Simulation summary

At the r²SCAN+rVV10 on r²SCAN geometries level, the recoil ejection of C from the surface of 4H-SiC(0001), with one OH on each top Si atom (T = 0 K, cell area A = 0.98 nm², outward recoil ⊥ surface, C bound to 4 substrate Si atoms, height −2.67 Å relative to the topmost atom) (remark: not checked against measurements) shows an energy to remove a neutral C atom to infinity without relaxation of 13.63 eV. At the rev-vdW-DF2 level, atomic N on the Si-terminated C49-TiSi2(021) surface (axes a < c < b, the most weakly bound atom of an adsorbed layer of 9.8 N atoms/nm² (8 per cell), with the others left on the surface, most stable site) (remark: the real surface would probably be partly covered by its own adatoms; the layer reconstructs the surface, and other reconstructions may be lower; metastable, as a structure with one of the layer's atoms under the surface lies lower) shows a signed vertical distance of N above the clean slab's top atoms of 0.10 Å, a shortest N–Si distance of 1.75 Å, a shortest N–Ti distance of 1.89 Å, a d(N–N) to the nearest other atom of the adlayer of 2.63 Å and a Bader charge on N of -1.63 e.